We ran hybrid DFT (HSE06) on Sr on Ga's site in wurtzite GaN (P63mc) (charge +1, spin 1, about Cs symmetry, nucleus: N with 3 Ga at 1.96 to 1.99 Å and 1 Sr at 2.34 Å, with the most spin, mean of 2 alike) and found that its p-orbital spin population in the atom's PAW sphere is 0.519 electrons. When a Ca–Cu defect pair (Ca_Al–Cu_i) in alpha-Al2O3 (charge +2, spin 1, about C1 symmetry, nucleus: O with 1 Cu at 1.92 Å and 4 Al at 1.95 to 2.11 Å, 1.92 Å from the atom with the most spin) is calculated with hybrid DFT (HSE06), the p-orbital spin population in the atom's PAW sphere is 0.142 electrons. We ran hybrid DFT (HSE06) on a B–Be defect pair (BAl–BeAl) in wurtzite AlN (P6_3mc) (charge 0, spin 1/2, about C1 symmetry, nucleus: N with 1 B at 1.60 Å and 2 Al at 1.95 to 1.96 Å, with the most spin) and found that its p-orbital spin population in the atom's PAW sphere is 0.510 electrons. We ran hybrid DFT (HSE06) on a N–vacancy defect pair (NB–VB) in hexagonal BN (at the measured lattice, charge -2, spin 1/2, about C1 symmetry, nucleus: N with 3 B at 1.43 to 1.46 Å, 2.85 Å from the atom with the most spin) and found that its p-orbital spin population in the atom's PAW sphere is 0.020 electrons. When a Hg-for-Hf substitution (HgHf) in monoclinic HfO2 (P2_1/c) (charge -1, spin 1/2, about C1 symmetry, nucleus: O with 3 Hf at 2.13 to 2.20 Å and 1 Hg at 2.36 Å, 2.66 Å from the atom with the most spin) is calculated with hybrid DFT (HSE06), the p-orbital spin population in the atom's PAW sphere is 0.077 electrons. We ran hybrid DFT (HSE06) on a N–Sc defect pair (NO–ScZr) in baddeleyite (ZrO2) (charge +1, spin 1/2, on the O site with 3 Zr at a mean 2.09 Å, about C1 symmetry, nucleus: O with 1 N at 1.38 Å, 1 Sc at 2.27 Å and 2 Zr at 2.28 Å, 1.38 Å from the atom with the most spin) and found that its p-orbital spin population in the atom's PAW sphere is 0.086 electrons. We ran hybrid DFT (HSE06) on Al on Ge's site next to N on O's site in α-quartz GeO2 (P3121) (charge 0, spin 1, about C1 symmetry, nucleus: O with 2 Ge at 1.75 Å, 3.18 Å from the atom with the most spin) and found that its p-orbital spin population in the atom's PAW sphere is 0.007 electrons. When an Al–Al defect pair (AlIn–AlIn) in bixbyite In2O3 (Ia-3) (charge +1, spin 1/2, on the In site with 6 O at a mean 2.18 Å and the In site with 6 O at a mean 2.19 Å, about C1 symmetry, nucleus: O with 1 Al at 2.13 Å, 3 In at 2.17 to 2.22 Å and 1 O at 2.34 Å, 2.34 Å from the atom with the most spin) is calculated with hybrid DFT (HSE06), the p-orbital spin population in the atom's PAW sphere is 0.200 electrons. We ran hybrid DFT (HSE06) on a C–Li defect pair (C_Si–Li_i) in low quartz (SiO2) (charge 0, spin 1/2, about C1 symmetry, nucleus: O with 1 C at 1.35 Å and 1 Si at 1.64 Å, 1.35 Å from the atom with the most spin) and found that its p-orbital spin population in the atom's PAW sphere is 0.067 electrons. We ran hybrid DFT (HSE06) on a Si–H defect pair (Si_Hf–H_i) in hafnon (HfSiO4) (charge 0, spin 1/2, about C1 symmetry, nucleus: O with 1 Si at 1.61 Å and 1 Hf at 2.05 Å, 2.47 Å from the atom with the most spin) (remark: this charge is never the stable one) and found that its p-orbital spin population in the atom's PAW sphere is 0.028 electrons. When Sc on Sn's site in rutile SnO2 (P42/mnm) (charge 0, spin 1/2, about Cs symmetry, nucleus: O with 2 Sn at 2.16 to 2.18 Å and 1 Sc at 2.26 Å, with the most spin) is calculated with hybrid DFT (HSE06), the p-orbital spin population in the atom's PAW sphere is 0.702 electrons. We ran hybrid DFT (HSE06) on a La–Ta defect pair (LaHf–TaHf) in ZrHfO4 (Pc) (polar orthorhombic phase, Hf and Zr in alternate (001) planes, charge +1, spin 1/2, about C1 symmetry, nucleus: O with 2 Hf at 2.03 to 2.15 Å and 1 Zr at 2.16 Å, 4.55 Å from the atom with the most spin) (remark: a lower, rearranged state exists) and found that its p-orbital spin population in the atom's PAW sphere is 0.020 electrons. When Al on Ga's site next to Fe on Ga's site in β-Ga2O3 (C2/m) (charge +1, spin 2, on the Ga site with 6 O at a mean 2.00 Å and the Ga site with 6 O at a mean 2.00 Å, about C1 symmetry, nucleus: O with 2 Ga at 1.87 to 1.99 Å, 1 Al at 1.97 Å and 1 Fe at 2.18 Å, 2.18 Å from the atom with the most spin) is calculated with hybrid DFT (HSE06) (remark: the ground state is unsure), the p-orbital spin population in the atom's PAW sphere is 0.073 electrons. We ran hybrid DFT (HSE06) on F on O's site next to interstitial H in MgO (Fm-3m) (charge +1, spin 1/2, about C3v symmetry, nucleus: O with 1 H at 1.92 Å and 6 Mg at 2.08 to 2.16 Å, 1.92 Å from the atom with the most spin, mean of 3 alike) (remark: this charge is never the stable one) and found that its p-orbital spin population in the atom's PAW sphere is 0.110 electrons. We ran hybrid DFT (HSE06) on an Ag–N defect pair (AgZn–NO) in wurtzite ZnO (charge +2, spin 1, about Cs symmetry, nucleus: O with 4 Zn at 1.90 to 2.01 Å, 2.86 Å from the atom with the most spin, mean of 2 alike) and found that its p-orbital spin population in the atom's PAW sphere is 0.015 electrons. When a B–B defect pair (BSi–BSi) in sinoite (Si2N2O) (charge -1, spin 1/2, about C1 symmetry, nucleus: N with 2 B at 1.68 to 1.69 Å and 1 Si at 1.79 Å, with the most spin) is calculated with hybrid DFT (HSE06), the p-orbital spin population in the atom's PAW sphere is 0.556 electrons.